Calculated properties

The (11-20) surface of GaAlSb2 in R3m was studied in the study of adsorption in HSE06 (starting from r²SCAN's structures), where its HSE06 adsorption energy of CO equals -0.53 eV. Interstitial P in Hf3N in R-3c was studied in r2SCAN meta-GGA, where its binding energy E_b of one inserted P atom equals 0.81 eV, its change in cell volume induced by one extra phosphorus atom equals 14.9 Å^3 and its M_tot(host cell + one P atom) − M_tot(host cell) equals 0.00 Bohr magnetons.